Simulation summary

DFT (r2SCAN) predicts that an O atom (bonded to 1 In, 1 Ga and 1 Zn; to 1 In, 1 Ga and 2 Zn without the defect; 3.66 Å from the defect) at an O vacancy (charge +2; the missing O was bonded to 1 Ga and 2 Zn; nearest metals Zn at 1.9 Å, Ga at 2.1 Å, Zn at 2.6 Å, Zn at 2.8 Å and Zn at 3.3 Å) in am-InGaZnO4 (remark: not checked against measurements; a learned potential made the glass; without the cell's charged background, about 0.2 eV higher per unit of positive charge; with the core hole its sign may differ) has an initial-state O 1s core-level binding energy shift relative to the O average in the defect-free film of -0.01 eV and a change in the atom's initial-state O 1s binding energy on introducing the defect of -0.91 eV.

DFT (r2SCAN) predicts that an O atom (bonded to 3 In; 3.85 Å from the defect) at interstitial H (charge +1; as a hydroxyl; nearest metals In at 2.5 Å, In at 2.7 Å, In at 2.8 Å, In at 2.8 Å and In at 2.9 Å) in amorphous In-Zn oxide (In:Zn = 5:1) (remark: not checked against measurements; a learned potential made the glass; without the cell's charged background, about 0.2 eV higher per unit of positive charge; with the core hole its sign may differ) has an initial-state O 1s core-level binding energy shift relative to the O average in the defect-free film of -0.25 eV and a change in the atom's initial-state O 1s binding energy on introducing the defect of 0.09 eV.

DFT (r2SCAN) gives an O atom (bonded to 2 In, 1 Ga and 1 Zn; 2.95 Å from the defect) at interstitial H (charge -1; as H on metal; nearest metals In at 1.8 Å, In at 1.9 Å, Ga at 2.8 Å, In at 3.4 Å and Ga at 3.5 Å) in amorphous In-Ga-Zn-O (In:Ga:Zn = 2:1:1) (remark: not checked against measurements; a learned potential made the glass; usually not the lowest form at this charge; without the cell's charged background, about 0.2 eV higher per unit of positive charge; with the core hole its sign may differ) an initial-state O 1s core-level binding energy shift relative to the O average in the defect-free film of 0.49 eV and a change in the atom's initial-state O 1s binding energy on introducing the defect of 0.09 eV.

DFT (r2SCAN) predicts that an O atom (bonded to 3 In and 1 Ga; 2.92 Å from the defect) at interstitial H (charge -1; as H on metal; nearest metals In at 1.9 Å, In at 1.9 Å, Ga at 2.8 Å, Ga at 2.9 Å and In at 3.2 Å) in amorphous In-Ga-Zn-O (In:Ga:Zn = 4:2:3) (remark: not checked against measurements; a learned potential made the glass; usually not the lowest form at this charge; without the cell's charged background, about 0.2 eV higher per unit of positive charge; with the core hole its sign may differ) has an initial-state O 1s core-level binding energy shift relative to the O average in the defect-free film of 0.33 eV and a change in the atom's initial-state O 1s binding energy on introducing the defect of 0.06 eV.

DFT (r2SCAN) gives an O atom (bonded to 1 In and 2 Ga; 3.51 Å from the defect) at interstitial H (charge +1; as a hydroxyl; nearest metals Ga at 2.5 Å, In at 2.6 Å, Zn at 2.7 Å, Ga at 2.9 Å and Ga at 3.3 Å) in amorphous In-Ga-Zn-O (In:Ga:Zn = 1:3:2) (remark: not checked against measurements; a learned potential made the glass; without the cell's charged background, about 0.2 eV higher per unit of positive charge; with the core hole its sign may differ) an initial-state O 1s core-level binding energy shift relative to the O average in the defect-free film of -0.10 eV and a change in the atom's initial-state O 1s binding energy on introducing the defect of 0.64 eV.

DFT (r2SCAN) gives an O atom (bonded to 1 Ga and 3 Zn; 3.04 Å from the defect) at an O vacancy holding one H (charge +1; as H on metal; the missing O was bonded to 2 Ga and 2 Zn; nearest metals Ga at 1.9 Å, Zn at 2.1 Å, Zn at 2.5 Å, Ga at 3.0 Å and Zn at 3.1 Å) in amorphous In-Ga-Zn-O (In:Ga:Zn = 1:3:6) (remark: not checked against measurements; a learned potential made the glass; without the cell's charged background, about 0.2 eV higher per unit of positive charge; with the core hole its sign may differ) an initial-state O 1s core-level binding energy shift relative to the O average in the defect-free film of -0.04 eV and a change in the atom's initial-state O 1s binding energy on introducing the defect of -0.22 eV.

DFT (r2SCAN) gives an O atom (bonded to 4 In; 2.89 Å from the defect) at an O vacancy holding one H (charge +1; as H on metal; the missing O was bonded to 2 In and 1 Zn; nearest metals In at 2.1 Å, In at 2.1 Å, Zn at 2.2 Å, In at 3.2 Å and Zn at 3.2 Å) in amorphous In-Ga-Zn-O (In:Ga:Zn = 5:1:3) (remark: not checked against measurements; a learned potential made the glass; without the cell's charged background, about 0.2 eV higher per unit of positive charge; with the core hole its sign may differ) an initial-state O 1s core-level binding energy shift relative to the O average in the defect-free film of 0.53 eV and a change in the atom's initial-state O 1s binding energy on introducing the defect of 0.00 eV.

DFT (r2SCAN) gives an O atom (bonded to 3 Ga; 3.79 Å from the defect) (the lower in shift of 2 such) at interstitial H (charge -1; as H on metal; nearest metals Ga at 1.6 Å, Ga at 2.0 Å, Ga at 2.7 Å, Ga at 2.8 Å and Ga at 3.2 Å) in amorphous Ga2O3 (remark: not checked against measurements; a learned potential made the glass; usually not the lowest form at this charge; without the cell's charged background, about 0.2 eV higher per unit of positive charge; with the core hole its sign may differ) an initial-state O 1s core-level binding energy shift relative to the O average in the defect-free film of -0.60 eV and a change in the atom's initial-state O 1s binding energy on introducing the defect of -0.20 eV.

DFT (r2SCAN) predicts that an O atom (bonded to 2 Ga and 1 Zn; 2.77 Å from the defect) at interstitial H (charge -1; as H on metal; nearest metals Zn at 1.7 Å, In at 1.9 Å, Zn at 2.7 Å, Ga at 2.9 Å and Zn at 3.4 Å) in amorphous In-Ga-Zn-O (In:Ga:Zn = 1:1:2) (remark: not checked against measurements; a learned potential made the glass; usually not the lowest form at this charge; includes a lasting rearrangement of the glass; without the cell's charged background, about 0.2 eV higher per unit of positive charge; with the core hole its sign may differ) has an initial-state O 1s core-level binding energy shift relative to the O average in the defect-free film of 0.40 eV and a change in the atom's initial-state O 1s binding energy on introducing the defect of 0.02 eV.

DFT (r2SCAN) gives an O atom (bonded to 3 In and 1 Ga; 3.40 Å from the defect) at an O vacancy (charge +2; the missing O was bonded to 1 In and 2 Ga; nearest metals Ga at 2.1 Å, In at 2.3 Å, Ga at 2.8 Å, In at 3.4 Å and Ga at 3.4 Å) in amorphous ternary oxide containing indium and gallium in a mole ratio of 3 to 1 (remark: not checked against measurements; a learned potential made the glass; includes a lasting rearrangement of the glass; without the cell's charged background, about 0.2 eV higher per unit of positive charge; with the core hole its sign may differ) an initial-state O 1s core-level binding energy shift relative to the O average in the defect-free film of 0.39 eV and a change in the atom's initial-state O 1s binding energy on introducing the defect of 0.15 eV.

DFT (r2SCAN) gives an O atom (bonded to 3 In and 1 Zn; 3.19 Å from the defect) at interstitial H (charge +1; as a hydroxyl; nearest metals In at 2.4 Å, In at 2.8 Å, Zn at 2.8 Å, In at 2.8 Å and In at 2.9 Å) in amorphous In-Ga-Zn-O (In:Ga:Zn = 3:1:1) (remark: not checked against measurements; a learned potential made the glass; without the cell's charged background, about 0.2 eV higher per unit of positive charge; with the core hole its sign may differ) an initial-state O 1s core-level binding energy shift relative to the O average in the defect-free film of 0.21 eV and a change in the atom's initial-state O 1s binding energy on introducing the defect of 0.08 eV.

DFT (r2SCAN) predicts that an O atom (bonded to 2 In and 2 Zn; 3.69 Å from the defect) at an O vacancy holding one H (charge -1; as H on metal; the missing O was bonded to 3 In; nearest metals In at 1.9 Å, In at 2.2 Å, In at 2.4 Å, In at 2.5 Å and Ga at 3.6 Å) in amorphous In-Ga-Zn-O (In:Ga:Zn = 5:1:6) (remark: not checked against measurements; a learned potential made the glass; it may ionize in a larger cell; metals trap two of the electrons, and in HSE06 such forms are almost never as stable as charge +1; includes a lasting rearrangement of the glass; without the cell's charged background, about 0.2 eV higher per unit of positive charge; with the core hole its sign may differ) has an initial-state O 1s core-level binding energy shift relative to the O average in the defect-free film of -0.21 eV and a change in the atom's initial-state O 1s binding energy on introducing the defect of -0.01 eV.

DFT (r2SCAN) gives an O atom (bonded to 1 In and 3 Zn; 3.10 Å from the defect) at an O vacancy holding two H (charge 0; as two H on metals; the missing O was bonded to 2 In and 2 Zn; nearest metals Zn at 1.9 Å, In at 2.1 Å, In at 2.2 Å, Zn at 3.0 Å and Zn at 3.3 Å) in amorphous In-Zn oxide (In:Zn = 1:2) (remark: not checked against measurements; a learned potential made the glass; with the core hole its sign may differ) an initial-state O 1s core-level binding energy shift relative to the O average in the defect-free film of 0.58 eV and a change in the atom's initial-state O 1s binding energy on introducing the defect of 0.04 eV.

DFT (r2SCAN) predicts that an O atom (bonded to 1 In and 2 Ga; 2.66 Å from the defect) at interstitial H (charge -1; as a hydroxyl; nearest metals Ga at 2.4 Å, In at 2.6 Å, Ga at 2.9 Å, Ga at 3.0 Å and Ga at 3.1 Å) in amorphous ternary oxide containing indium and gallium in a mole ratio of 1 to 1 (remark: not checked against measurements; a learned potential made the glass; metals trap two of the electrons, and in HSE06 such forms are almost never as stable as charge +1; includes a lasting rearrangement of the glass; without the cell's charged background, about 0.2 eV higher per unit of positive charge; with the core hole its sign may differ) has an initial-state O 1s core-level binding energy shift relative to the O average in the defect-free film of -0.40 eV and a change in the atom's initial-state O 1s binding energy on introducing the defect of -0.20 eV.

DFT (r2SCAN) gives an O atom (bonded to 3 Ga; 2.95 Å from the defect) at an O vacancy holding one H (charge -1; as H on metal; the missing O was bonded to 3 Ga; nearest metals Ga at 1.8 Å, Ga at 2.0 Å, Ga at 2.3 Å, In at 2.8 Å and Ga at 2.9 Å) in amorphous In-Ga-Zn oxide (In:Ga:Zn = 1:4:1) (remark: not checked against measurements; a learned potential made the glass; metals trap two of the electrons, and in HSE06 such forms are almost never as stable as charge +1; includes a lasting rearrangement of the glass; without the cell's charged background, about 0.2 eV higher per unit of positive charge; with the core hole its sign may differ) an initial-state O 1s core-level binding energy shift relative to the O average in the defect-free film of 0.14 eV and a change in the atom's initial-state O 1s binding energy on introducing the defect of 0.19 eV.

DFT (r2SCAN) predicts that an O atom (bonded to 1 In, 1 Ga and 1 Zn; to 2 In, 1 Ga and 1 Zn without the defect; 3.82 Å from the defect) at interstitial H (charge -1; as H on metal; nearest metals Zn at 1.7 Å, In at 1.8 Å, Zn at 2.6 Å, Ga at 3.2 Å and Zn at 3.2 Å) in amorphous In-Ga-Zn-O (In:Ga:Zn = 1:1:4) (remark: not checked against measurements; a learned potential made the glass; usually not the lowest form at this charge; without the cell's charged background, about 0.2 eV higher per unit of positive charge; with the core hole its sign may differ) has an initial-state O 1s core-level binding energy shift relative to the O average in the defect-free film of 0.18 eV and a change in the atom's initial-state O 1s binding energy on introducing the defect of -0.43 eV.

DFT (r2SCAN) predicts that an O atom (bonded to 2 In and 2 Zn; 3.69 Å from the defect) at interstitial H (charge +1; as a hydroxyl; nearest metals Zn at 2.4 Å, Zn at 2.4 Å, Zn at 2.5 Å, Zn at 2.9 Å and Zn at 2.9 Å) in amorphous ternary oxide containing indium and zinc in a mole ratio of 1 to 3 (remark: not checked against measurements; a learned potential made the glass; without the cell's charged background, about 0.2 eV higher per unit of positive charge; with the core hole its sign may differ) has an initial-state O 1s core-level binding energy shift relative to the O average in the defect-free film of 0.27 eV and a change in the atom's initial-state O 1s binding energy on introducing the defect of 0.16 eV.

DFT (r2SCAN) predicts that an O atom (neighbours Ga at 1.84 Å (which has 4 O), Ga at 1.88 Å (5 O), Ga at 2.07 Å (5 O)) in amorphous In-Ga oxide (In:Ga = 1:5) (defect-free, quenched sample 1) (remark: not checked against measurements; a learned potential made the glass) has an initial-state O 1s core-level binding energy shift relative to the O average in the defect-free film of -0.56 eV.

DFT (r2SCAN) predicts that an O atom (bonded to 4 Zn; 3.40 Å from the defect) at an O vacancy (charge +2; the missing O was bonded to 2 In and 2 Zn; nearest metals Zn at 2.1 Å, In at 2.4 Å, In at 2.5 Å, Zn at 2.5 Å and In at 3.2 Å) in amorphous In-Ga-Zn-O (In:Ga:Zn = 3:1:2) (remark: not checked against measurements; a learned potential made the glass; without the cell's charged background, about 0.2 eV higher per unit of positive charge; with the core hole its sign may differ) has an initial-state O 1s core-level binding energy shift relative to the O average in the defect-free film of 0.54 eV and a change in the atom's initial-state O 1s binding energy on introducing the defect of 0.12 eV.

DFT (r2SCAN) predicts that an O atom (bonded to 4 Zn; 2.43 Å from the defect) at interstitial H (charge +1; as a hydroxyl; nearest metals Zn at 2.3 Å, Zn at 2.4 Å, Ga at 2.5 Å, Zn at 2.5 Å and Zn at 2.6 Å) in amorphous ternary oxide containing gallium and zinc in a mole ratio of 1 to 2 (remark: not checked against measurements; a learned potential made the glass; without the cell's charged background, about 0.2 eV higher per unit of positive charge; with the core hole its sign may differ) has an initial-state O 1s core-level binding energy shift relative to the O average in the defect-free film of -0.37 eV and a change in the atom's initial-state O 1s binding energy on introducing the defect of 0.07 eV.

DFT (r2SCAN) predicts that an O atom (bonded to 3 In and 1 Zn; 3.15 Å from the defect) at an O vacancy (charge +2; the missing O was bonded to 4 In; nearest metals In at 2.3 Å, In at 2.3 Å, In at 2.5 Å, In at 2.6 Å and Ga at 3.7 Å) in amorphous In-Ga-Zn oxide (In:Ga:Zn = 4:1:1) (remark: not checked against measurements; a learned potential made the glass; without the cell's charged background, about 0.2 eV higher per unit of positive charge; with the core hole its sign may differ) has an initial-state O 1s core-level binding energy shift relative to the O average in the defect-free film of 0.24 eV and a change in the atom's initial-state O 1s binding energy on introducing the defect of 0.32 eV.

DFT (r2SCAN) gives an O atom (bonded to 2 In and 1 Ga; 3.03 Å from the defect) at interstitial H (charge +1; as a hydroxyl; nearest metals Ga at 2.5 Å, In at 2.7 Å, Zn at 2.7 Å, In at 2.9 Å and Ga at 2.9 Å) in amorphous In-Ga-Zn-O (In:Ga:Zn = 1:2:1) (remark: not checked against measurements; a learned potential made the glass; without the cell's charged background, about 0.2 eV higher per unit of positive charge; with the core hole its sign may differ) an initial-state O 1s core-level binding energy shift relative to the O average in the defect-free film of -0.05 eV and a change in the atom's initial-state O 1s binding energy on introducing the defect of 0.07 eV.

DFT (r2SCAN) gives an O atom (bonded to 1 Ga and 2 Zn; 1.91 Å from the defect) at interstitial H (charge -1; as a hydroxyl; nearest metals Ga at 2.5 Å, Ga at 2.5 Å, Zn at 2.5 Å, Zn at 2.6 Å and Zn at 2.8 Å) in amorphous ternary oxide containing gallium and zinc in a mole ratio of 1 to 1 (remark: not checked against measurements; a learned potential made the glass; metals trap two of the electrons, and in HSE06 such forms are almost never as stable as charge +1; without the cell's charged background, about 0.2 eV higher per unit of positive charge; with the core hole its sign may differ) an initial-state O 1s core-level binding energy shift relative to the O average in the defect-free film of -0.22 eV and a change in the atom's initial-state O 1s binding energy on introducing the defect of 0.09 eV.

DFT (r2SCAN) predicts that an O atom (bonded to 2 In and 2 Zn; 2.93 Å from the defect) at an O vacancy (charge 0; the missing O was bonded to 3 In and 1 Zn; nearest metals Zn at 1.8 Å, In at 2.0 Å, In at 2.5 Å, In at 2.7 Å and Zn at 2.8 Å) in amorphous ternary oxide containing indium and zinc in a mole ratio of 1 to 1 (remark: not checked against measurements; a learned potential made the glass; with the core hole its sign may differ) has an initial-state O 1s core-level binding energy shift relative to the O average in the defect-free film of -0.23 eV and a change in the atom's initial-state O 1s binding energy on introducing the defect of 0.04 eV.